We ran r2SCAN+rVV10 on AgPdSrSb2 (I-4m2) and found that its field gradient Vzz (Sr) is -0.27 ×10²¹ V/m², its field gradient's asymmetry (Sr) is 0.00, its quadrupole coupling size (Sr) is 2.00 MHz, its highest NQR line (Sr) is 0.333 MHz, its field gradient Vzz (Pd) is -0.93 ×10²¹ V/m² and its field gradient's asymmetry (Pd) is 0.00.

When Rb3HTe (Pm-3m) is calculated with r2SCAN+rVV10, the calculated band gap is 3.20 eV.

We ran r2SCAN+rVV10 on KTl2Cl3 (Immm) and found that its electron density of states mass is 0.94 m_e, its effective density of conduction states at 300 K is 2.3e+19 per cm³, its distance to the next conduction band is 0.54 eV, its hole mass is 0.87 m_e, its hole density of states mass is 1.8 m_e and its effective density of valence states at 300 K is 6e+19 per cm³.

We ran r2SCAN+rVV10 shifted to the HSE06 gap on Hf2MnK2Se6 (C2/m) and found that its refractive index at long wavelengths is 2.52, its electronic permittivity is 6.35, its refractive index at 589 nm is 2.87, its birefringence at long wavelengths is 0.316, its birefringence at 589 nm is 0.621 and its onset of direct absorption at 1 per μm is 2.24 eV.